Crystal & Case & Theory & S-C distance at the transition state (a bond that the reaction breaks) [Å] & Lower bound on the transition state's imaginary frequency [cm-1] \\
\hline
bare Cu(100) & reaction C4H9S* → C4H9* + S* at a full inhibitor layer of butanethiol (bound by BuSH → C4H9S* + ½ H2; 5.9 per nm²), 1.01 nm² cell & r2SCAN+rVV10 & 2.59 & 204 \\